Simulation summary

Formula & Case & Method & Remark & Fragmentation energy at 0 K [eV] \\
\hline
the gas-phase dissociation GaMe(OH2)⁺ → Ga(OH2) + CH3⁺ & - & ωB97M-V//ωB97X-D3(BJ) & not checked against measurements & 5.45 \\
the gas-phase dissociation GeEt2Cl2⁺ → GeEt2Cl + Cl⁺ & - & ωB97M-V//ωB97X-D3(BJ) & not checked against measurements & 7.86 \\
unimolecular decomposition WCl₂Br₂⁻ → Cl⁻ + WClBr₂ in vacuum & - & ωB97M-V//ωB97X-D3(BJ) & not checked against measurements & 2.63 \\
formation of the SiF₃⁻ product ion from gas-phase Si(GeH₃)F₃⁻ by GeH₃ loss & - & ωB97M-V//ωB97X-D3(BJ) & not checked against measurements & 0.96 \\
gas-phase dissociation InH(OEt)⁻ → InH⁻ + OEt & - & ωB97M-V//ωB97X-D3(BJ) & not checked against measurements; a structure keeps a stray imaginary mode & 3.36 \\
the gas-phase dissociation In(CF3)2⁺ → In(CF3)⁺ + CF3 & - & ωB97M-V//ωB97X-D3(BJ) & not checked against measurements & 1.39 \\
the gas-phase dissociation InCl2(OCH2CF3)⁻ → InCl2⁻ + OCH2CF3 & - & ωB97M-V//ωB97X-D3(BJ) & not checked against measurements & 2.19 \\
gas-phase dissociation CNMe⁺ → CN + CH3⁺ & parent molecule: methyl isocyanide & ωB97M-V//ωB97X-D3(BJ) & not checked against measurements & 2.86 \\
removal of one neutral chlorine atom from gaseous SnCl₃(OH)⁻ to leave SnCl₂(OH)⁻ & - & ωB97M-V//ωB97X-D3(BJ) & not checked against measurements & 2.03 \\
gas-phase dissociation InMe(PH3)⁺ → In(PH3) + CH3⁺ & - & ωB97M-V//ωB97X-D3(BJ) & not checked against measurements & 5.21 \\
removal of one neutral fluorine atom from gaseous YOF⁻ to leave YO⁻ & - & ωB97M-V//ωB97X-D3(BJ) & not checked against measurements & 5.81 \\
the gas-phase dissociation MoFCl3⁻ → MoFCl2 + Cl⁻ & - & ωB97M-V//ωB97X-D3(BJ) & not checked against measurements & 2.47 \\
the gas-phase dissociation NiCl2(NMe3)⁺ (in loosely held pieces) → NiCl(NMe3)⁺ + Cl & - & ωB97M-V//ωB97X-D3(BJ) & not checked against measurements & 2.03 \\
removal of one neutral fluorine atom from gaseous ZrF₄(C₂H₄)⁻ to leave ZrF₃(C₂H₄)⁻ & - & ωB97M-V//ωB97X-D3(BJ) & not checked against measurements & 5.28 \\
gas-phase dissociation MoCpMe(CO)⁺ → MoMe(CO)⁺ + Cp & - & ωB97M-V//ωB97X-D3(BJ) & not checked against measurements & 4.47 \\
gas-phase dissociation AcOtBu⁺ → tBu + OAc⁺ (rearranged) & parent molecule: tert-butyl acetate & ωB97M-V//ωB97X-D3(BJ) & not checked against measurements & 1.89 \\
unimolecular decomposition AsHBr₂⁻ → Br⁻ + AsHBr in vacuum & - & ωB97M-V//ωB97X-D3(BJ) & not checked against measurements & 1.18 \\
removal of one neutral fluorine atom from gaseous CFI₃⁻ to leave CI₃⁻ & - & ωB97M-V//ωB97X-D3(BJ) & not checked against measurements & 3.79 \\
gas-phase dissociation SeCl(NEtMe)⁻ (in loosely held pieces) → Se(NEtMe)⁻ + Cl & - & ωB97M-V//ωB97X-D3(BJ) & not checked against measurements & 2.80 \\
unimolecular decomposition GeF₂I₂⁻ → F⁻ + GeFI₂ in vacuum & - & ωB97M-V//ωB97X-D3(BJ) & not checked against measurements & 4.00 \\
gas-phase dissociation SiCl2(SMe)⁻ → SiCl(SMe)⁻ + Cl & - & ωB97M-V//ωB97X-D3(BJ) & not checked against measurements & 4.63 \\
removal of one neutral chlorine atom from gaseous LuCl₃⁻ to leave LuCl₂⁻ & - & ωB97M-V//ωB97X-D3(BJ) & not checked against measurements & 4.86 \\
unimolecular decomposition V(O)H₃⁻ → O⁻ + VH₃ in vacuum & - & ωB97M-V//ωB97X-D3(BJ) & not checked against measurements; unsure, as CCSD(T) disagrees & 6.78 \\
gas-phase dissociation Sn(vinyl)4⁻ → Sn(vinyl)3⁻ + C2H3 & - & ωB97M-V//ωB97X-D3(BJ) & not checked against measurements; the ion is at best metastable & 0.91 \\